DFT results

With RPBE//r2SCAN+rVV10, we obtain for the reaction BaI2* → Ba vacancy + BaI2(g) at a top Ba atom (originally bonded to 7 F) on BaF2(111) (1.48 nm² surface cell) (remark: not checked against measurements; a state may be metastable) a desorption energy of the etch product of 3.81 eV.